First-principles data

Q: What does one-shot HSE06 on r²SCAN+rVV10 orbitals and geometries give for a vacuum-separated Hf0.5Zr0.5O2 (010) slab containing 6 cation layers and constructed from the monoclinic structure (space group P21/c) (Hf and Zr in alternate planes, with 1 × (O replaced by 2 F) on each face per 27 Å² cell) (remark: this method missed its lab check; the k-mesh can miss a band edge)?
A: The ionisation energy (from the bulk band edge, face with the higher vacuum level) is 9.01 eV and the ionisation energy (from the bulk band edge, face with the lower vacuum level) is 8.74 eV.

Task: estimate the r²SCAN + a Boltzmann size-effect model result for orthorhombic Ga (No. 63) ((001) top surface, current in that plane and perpendicular to [100], single crystal with fully diffuse surfaces) (remark: not checked against measurements; the lattice has imaginary phonons at 295 K in one or more functionals).
Answer: square-wire resistivity at 295 K (5 nm wide) 29.2 μΩ cm, square-wire resistivity at 295 K (10 nm wide) 19.3 μΩ cm and square-wire resistivity at 295 K (20 nm wide) 14.4 μΩ cm

Q: What does r²SCAN+rVV10 on r²SCAN geometries give for an added Y atom in a-Si3N4 (Fermi level at mid-gap) (remark: not checked against measurements; a learned potential made the glass; the guest binds to a flaw of the glass in some cells)?
A: The most stable charge state is 1 e.

Task: estimate the r2SCAN meta-GGA result for a Ga atom (with a share of the trapped electrons; neighbours O at 1.93, 1.94 and 2.05 Å; nearest metal Zn at 2.70 Å; 1.95 Å from the defect) at an O vacancy holding one H (charge -1; as H on metal; the missing O was bonded to 1 In, 2 Ga and 1 Zn; nearest metals Ga at 2.0 Å, Zn at 2.0 Å, Ga at 2.2 Å, In at 2.4 Å and Zn at 3.3 Å) in InGaZnO4 in the amorphous state (remark: such values missed their lab check; a learned potential made the glass; it may ionize in a larger cell; metals trap two of the electrons, and in HSE06 such forms are almost never as stable as charge +1).
Answer: quadrupole coupling C_Q of ⁷¹Ga 29.9 MHz and field-gradient asymmetry η 0.35